Calculated properties

Task: estimate the r2SCAN result for La₃CrIn₃Ge₂ (space group P6̄2m).
Answer: ΔE_f -0.68 eV/atom

Q: What does r2SCAN give for MgIn₅ (space group P4/mmm)?
A: The ΔE_f is -0.04 eV/atom.

Task: estimate the r2SCAN result for Mo₃Rh₂Ir₃ (space group Immm).
Answer: ΔE_f -0.26 eV/atom

Task: estimate the r2SCAN result for Zr5AgBi3 (space group P63/mcm).
Answer: ΔE_f -0.43 eV/atom

Q: What does r2SCAN+rVV10 give for KYb(C₂O₄)₂·4H₂O (space group C2/c)?
A: The ΔE_f is -1.48 eV/atom.

Q: What does r2SCAN give for Nb₃FeB₇ (space group Cmcm)?
A: The ΔE_f is -0.65 eV/atom.

Q: What does r2SCAN give for LaZr₂Cu (space group P4mm)?
A: The ΔE_f is -0.02 eV/atom.

Q: What does r2SCAN give for SrPd₂AsP (space group I4/mmm)?
A: The ΔE_f is -0.86 eV/atom.

Task: estimate the r2SCAN result for ScCo₂BC (space group Cmcm).
Answer: ΔE_f -0.35 eV/atom

Q: What does r2SCAN give for Hf₂RhIrAs₂ (space group Pm)?
A: The ΔE_f is -1.04 eV/atom.

Q: What does r2SCAN give for CaCoGa (space group P4/nmm)?
A: The ΔE_f is -0.28 eV/atom.

Task: estimate the r2SCAN+rVV10 result for Ca₄SbBr₅ (space group C2/m).
Answer: ΔE_f -2.03 eV/atom

Task: estimate the r2SCAN+rVV10 result for AgCd₂GaSe₄ (space group Cm).
Answer: ΔE_f -0.57 eV/atom

Task: estimate the r2SCAN result for TiWMn₂ (space group P4/mmm).
Answer: ΔE_f -0.06 eV/atom

Q: What does r2SCAN give for SrFeRhSi₂ (space group I4̄m2)?
A: The ΔE_f is -0.60 eV/atom.

Q: What does r2SCAN+rVV10 give for Rb₂K₅O₂Br₃ (space group I4/mmm)?
A: The ΔE_f is -1.60 eV/atom.

Q: What does r2SCAN+rVV10 give for C₈H₇NS (space group P2₁)?
A: The ΔE_f is 0.05 eV/atom.

Task: estimate the r2SCAN+U result for RbCoFeF₆ (space group P1̄).
Answer: ΔE_f -2.67 eV/atom

Task: estimate the r2SCAN+U result for LaMoO4 (space group I41/a).
Answer: ΔE_f -2.85 eV/atom

Task: estimate the r2SCAN result for Pd₆B (space group Fddd).
Answer: ΔE_f -0.20 eV/atom

Task: estimate the r2SCAN result for Ag₄GeO₅ (space group I4).
Answer: ΔE_f -0.58 eV/atom

Q: What does r2SCAN+rVV10 give for Ca₃PbTe₄ (space group Cmmm)?
A: The ΔE_f is -1.55 eV/atom.

Task: estimate the r2SCAN+rVV10 result for TlScSnCl₆ (space group P312).
Answer: ΔE_f -1.77 eV/atom

Task: estimate the r2SCAN+rVV10 result for SrCaAsBr (space group R3m).
Answer: ΔE_f -1.82 eV/atom

Q: What does r2SCAN give for VPd12Sb3 (space group P4/mmm)?
A: The ΔE_f is -0.34 eV/atom.

Task: estimate the r2SCAN result for Li₄Np₃TiS₈ (space group R3̄m).
Answer: ΔE_f -1.79 eV/atom

Task: estimate the r2SCAN result for Ag₅Au (space group Cmmm).
Answer: ΔE_f -0.04 eV/atom

Task: estimate the r2SCAN+rVV10 result for Rb3YPu2Se6 (space group C2/m).
Answer: ΔE_f -1.90 eV/atom

Task: estimate the r2SCAN+rVV10 result for Ba₃Bi₂O (space group Cmcm).
Answer: ΔE_f -1.66 eV/atom

Task: estimate the r2SCAN result for LaYRh2 (space group Amm2).
Answer: ΔE_f -0.78 eV/atom

Q: What does r2SCAN give for K2UO2S2 (space group C2/m)?
A: The ΔE_f is -2.31 eV/atom.

Task: estimate the r2SCAN result for Cd₂UTcO₈ (space group Cmmm).
Answer: ΔE_f -2.02 eV/atom